compound; space group; functional; shortest O–H distance [Å]; shortest Os–O distance [Å]; shortest Ba–O distance [Å]
Ba2OsO5(OH); Cm; r²SCAN; 0.97; 1.79; 2.67